Calculated properties

compound & symmetry & functional & formation energy [eV/atom] \\
\hline
Li$_{6}$PdBr$_{6}$Cl$_{2}$ & Fm$\bar{3}$m, No. 225 & r²SCAN & -1.54 \\
LaRu$_{3}$C & Pm$\bar{3}$m, No. 221 & PBE & -0.02 \\
Mn$_{5}$Fe$_{4}$Si$_{3}$ & P$\bar{3}$m1, No. 164 & r²SCAN & -0.22 \\
Ca2AlAsS2 & R3m & r²SCAN & -1.80 \\
Li$_{3}$La$_{3}$Sb$_{4}$ & I$\bar{4}$3d, No. 220 & r2SCAN+rVV10 & -1.05 \\
TlSbSe$_{2}$ & C2/m, No. 12 & r²SCAN & -0.39 \\
Nb$_{9}$B$_{2}$C$_{8}$ & R$\bar{3}$m, No. 166 & r²SCAN & -0.65 \\
TlYZr$_{2}$S$_{6}$ & P6$_{3}$/mcm, No. 193 & r2SCAN+rVV10 & -1.74 \\